Computed values

| crystal | space group | system | method | remark | result |
|---|---|---|---|---|---|
| CH3CH2OH* → CH3CHOH* + H* on Ir(111) already carrying 2.9 × 10¹⁴ CH2CHCH2/cm² | - | 1.03 nm² of surface per periodic cell | harmonic transition-state theory on rev-vdW-DF2 | this method missed its lab check on clean surfaces' barriers | log10 k_fwd (s⁻¹) at 200 °C 4.4; log10 k_fwd (s⁻¹) at 300 °C 5.7; log10 k_fwd (s⁻¹) at 400 °C 6.6; log10 of the reverse rate constant in s⁻¹ at 300 °C, per site at unit coverages 4.6 |
| SiH3SiHSiH3 on Ni-terminated δ-Ni2Si(100) (b < a < c setting) with 5.7 CO nm⁻² preadsorbed | - | 1.05 nm² of surface per periodic cell | optB88-vdW//rev-vdW-DF2 | the same calculation in rev-vdW-DF2 missed its lab check on clean surfaces; the layer rearranges into a higher form than its reference, and a lower one may exist; an adsorbate has partly split | formation energy w.r.t. SiH4(g) + H2(g) -1.53 eV |
| polar orthorhombic (Pca21) ZrO2 with Y on 12.5% of the cation sites and compensating vacancies on 3.12% of the O sites | - | single-domain (001) epitaxial film at 0% in-plane biaxial strain, single Zr28Y4O62 SQS, 1 ∥ long axis, 3 ∥ polarization defined relative to the fluorite phase | PBEsol | not checked against measurements; a more distorted form of the stress-free polar phase is lower | stiffness tensor element c11 330 GPa; stiffness tensor element c22 351 GPa; stiffness tensor element c33 363 GPa; stiffness tensor element c23 130 GPa; stiffness tensor element c13 117 GPa; stiffness tensor element c12 140 GPa |
| the reaction Co(tmeda)Cl2(g) + 2 Zn(C2H5)2(g) → Co(s) + 2 Zn(C2H5)Cl(g) + CH3N(CH3)CHCHN(CH3)CH3(g) + C2H4(g) + C2H6(g) + H2(g) | - | tmeda: tetramethylethylenediamine | rev-vdW-DF2 | this method missed its lab check, putting depositions too far uphill | electronic contribution to the reaction energy -0.26 eV; reaction free energy at 200 °C with each gas at 1 bar -2.61 eV; reaction free energy at 300 °C with each gas at 1 bar -3.03 eV; reaction free energy at 400 °C with each gas at 1 bar -3.44 eV |
| β-Si3N4(0001) with 6.0 Cl and 6.0 NH per nm² | - | etch step (*N)SiCl3 + Cl2(g) → *NCl + SiCl4(g) (Cl2 breaking the last Si-N back bond; once the site has reacted with 2 HCl), 1.50 nm² cell | r2SCAN+rVV10 | not checked against measurements; includes the strain of a crowded layer | adsorption energy E_ads before reaction (negative = exothermic) -0.23 eV; energy of the separated products relative to the separated reactants -0.83 eV; ΔE (separated reactants → adsorbed products) -1.19 eV; desorption energy of the gas-phase product 0.36 eV |
| monoclinic ZrO2 | - | arsenic on the oxygen site (AsO), 3-fold Zr-coordinated O site, mean distance 2.09 Å, total magnetic moment 0 μB for q = +1 and 1 μB for q = 0, metastable configuration for q = +1 | DD-r2SCAN | it has rearranged away from the named sites; a lower electronic state was found; one charge is never the lowest (negative U); the host also self-traps holes; such values missed their lab check | PL band width W(0 K) for hole capture by the 0 state 0.47 eV |
| 4H-SiC | - | defect pair of phosphorus on the carbon site and phosphorus on the silicon site (PC–PSi), 4H polytype, charge +1, spin 1/2, on the hexagonal site of C and the quasi-cubic site of Si, about Cs symmetry, nucleus: C with 1 P at 1.79 Å and 3 Si at 1.90 to 1.93 Å, 1.79 Å from the atom with the most spin, mean of 2 alike | r2SCAN on HSE06 geometries | this charge is never the stable one | net spin within the atom's Voronoi cell 0.031 electrons |
| amorphous Ga-Zn oxide (Ga:Zn = 1:5) | - | O atom (neighbours Ga at 1.86 Å (which has 5 O), Ga at 1.90 Å (4 O), Zn at 2.04 Å (4 O), Zn at 2.17 Å (4 O)), defect-free, quenched sample 6, 1 eV broadening, energy scale calibrated to ZnO's measured peak | r2SCAN with a full core hole | not checked against measurements; a learned potential made the glass | O K-edge XANES peak height (absolute cross section, peak 1 of 3) 1.43 Mb; absolute height of the 2nd of 3 peaks in the oxygen K-edge absorption spectrum 0.55 Mb; σ_peak (O K-edge XAS, peak 3 of 3) 0.52 Mb |
| Σ7 (321) symmetric tilt boundary about [-111] in CsCl-type NiAl with copper in place of aluminum | - | areal solute density 1.09 atoms/nm² | PBEsol + Landauer transport | the same calculation in r2SCAN missed its lab check on pure metals' clean boundaries; may not be converged; the boundary changed form in its last relaxation | excess specific resistance relative to the clean boundary 0.020 fΩ m²; RA 0.730 fΩ m²; mean electron reflection probability 43.3 %; Landauer conductance per unit cross-sectional area 0.5940 ×10¹⁵ S/m² |
| amorphous In-Zn mixed oxide with a molar In-to-Zn ratio of 2:1 | - | O atom (bonded to 3 In and 1 Zn; 3.58 Å from the defect) at interstitial H (charge -1; as a hydroxyl; nearest metals In at 2.4 Å, In at 2.7 Å, In at 2.7 Å, In at 2.8 Å and Zn at 2.8 Å) | r2SCAN | such values missed their lab check; a learned potential made the glass; the structure isn't a minimum in HSE06; it may ionize in a larger cell; metals trap two of the electrons, and in HSE06 such forms are almost never as stable as charge +1 | electric quadrupole coupling constant C_Q of the O-17 nucleus -2.85 MHz; electric field gradient asymmetry parameter 0.11 |
| α-cristobalite SiO2(101) with 4.9 single silanols per nm² | - | C atom (in C6H15O6Si; bonded to H, 2 O and C) of the adsorbed product of the step O-Si(OEt)3* + O3 → O-Si(OEt)2(OCHMe-OOOH)* (earlier: Si(OEt)4 binds at O-H and loses OEt as EtOH), coverage 0.61 per nm² | PBEsol ΔSCF on r2SCAN+rVV10 geometries | its lab check passed, but had no case like this; the product may have lower forms | C 1s binding energy (referenced to the vacuum level of the adsorbate-free surface, calibrated to one measured line) 294.03 eV |
| nitrogen on the oxygen site near the interface of a-Al2O3 on a-InGa3Zn2O8 | - | a-InGa3Zn2O8 side, 6.3 Å from interface 1, local coordination 1 Ga + 2 In + 1 Zn | HSE06 | one site in one model; the glass itself may hold the carrier; includes a wider rearrangement of the stack; not converged with the cell's size; an unsure charge correction; this method missed its lab check; includes rebonding | total mass-weighted displacement, +5/+3 29.2 amu^½ Å |
| Na-Y co-doped wurtzite ZnO with 16.7% Na and 16.7% Y on the cation sites | - | σ = 0, monodomain, single SQS configuration, Zn32Na8Y8O48 | r2SCAN+rVV10 | this method missed its lab check; uncertain, as one strain is very soft | piezo coefficient d31 -11.3 pm/V; piezo coefficient d15 -15.1 pm/V |
| SiH3(NMe2) adsorbed on Ge(110), with one H on each top Ge atom | - | coverage 0.74 per nm², intact | r2SCAN+rVV10 | not checked against measurements | E_ads (negative for stable adsorption) -0.35 eV |
| short-circuited oxide capacitor of tetragonal PbTiO3 (001) (P4mm) on SrRuO3(001) and under SrVO3(001), both electrodes with SrO termination | - | 17 cation planes thick, ending in TiO2, cubic perovskite SrRuO3 and cubic perovskite SrVO3 strained to fit the film, abrupt single-domain model, polarized away from the top interface, at the interface that the polarization points toward | r2SCAN+rVV10 | not checked against measurements | number of contacts from film Ti to electrode Sr, normalized by interface area 26.6 per nm²; shortest Ti(film)–Sr(electrode) distance 3.43 Å; mean interfacial bond length between film Ti and electrode Sr 3.43 Å; number of contacts from film Pb to electrode Sr, normalized by interface area 6.6 per nm²; shortest Pb(film)–Sr(electrode) distance 3.99 Å; mean interfacial bond length between film Pb and electrode Sr 3.99 Å |
| beta-Ga2O3 | C2/m | Se on O's site, on the O site with 4 Ga neighbours at a mean 2.01 Å, net spin 1 μB at charge +5 and 0 μB at charge +4 | DD-r2SCAN | it has rearranged away from the named sites; one charge is never the lowest (negative U); an unsure charge correction; the host also self-traps holes; such values missed their lab check | vertical excitation energy from the VBM to the defect level, initial charge state +5 2.75 eV |